Simulation summary

| Formula | Symmetry | Method | Result |
|---|---|---|---|
| Ca2CrNbO6 | P2_1/c, #14 | r2SCAN+U | largest atomic magnetic moment 2.39 μB; volume magnetization μ0M 0.00 T; ferromagnetic stabilization energy relative to the lowest competing magnetic order -13 meV per magnetic atom |
| SmBi3O6 | R3 | r²SCAN | average volume per atom 16.2 Å3/atom |